Within r2SCAN, near-interfacial V_O defect with one N atom added, a-HfO2 on a-InGa3Zn2O8 (in the amorphous HfO2, 0.2 Å away from interface 1) (remark: one site in one model; shallow levels aren't counted; includes a wider rearrangement of the stack; a more oxidized form may be more stable) is found to have a q(EF = E_VBM), a-InGa3Zn2O8 of 5 e.
Within HISS, V_O with 2 N substituting for 2 adjacent O, near the amorphous Al2O3/amorphous InGa3Zn2O8 interface (in the amorphous InGa3Zn2O8, 0.3 Å away from interface 1) (remark: one site in one model; shallow levels aren't counted; involves a charge at which two N have bonded as N2 or its anion; the defect moves or rebonds away from this site; includes a wider rearrangement of the stack) is found to have a q(EF = E_VBM), a-InGa3Zn2O8 of 6 e.